Formula; Symmetry; Method; Theoretical band gap [eV]
YScGaN₃; P3m1; DFT (LDA); 0.70